Calculated properties

Q: What does r2SCAN+rVV10 give for monoclinic Y₂SiO₅(11-1) covered by cubic Co₂MnSi(211) (remark: this method failed a lab check: work of separation)?
A: The work of separation is 1.41 J/m².